rhombohedral CoPtPd5 (space group R3m, No. 160) / EAM (force field) (remark: without LO-TO splitting) / top zone-centre optical mode 250 cm-1
TiCu6Al5 (space group Cmmm) / PBEsol / heat of formation -0.21 eV atom⁻¹